Calculated properties

PET-OMat-S (machine-learned potential) run on Co4 Ni1 Pd1 (P3m1) finished: ΔEf = 0.05 eV/atom
r²SCAN+D3(BJ) run on Mo1 Nb2 Se8 W1 (Pm), (001) plane strained biaxially by -1% finished: lattice parameter a = 5.802 Å, b = 3.350 Å, unit-cell edge length c = 12.99 Å, mass per unit volume = 7.298 g/cm^3, mean nearest-neighbour (NN) spacing = 2.550 Å, d_min(W–first shell) = 2.530 Å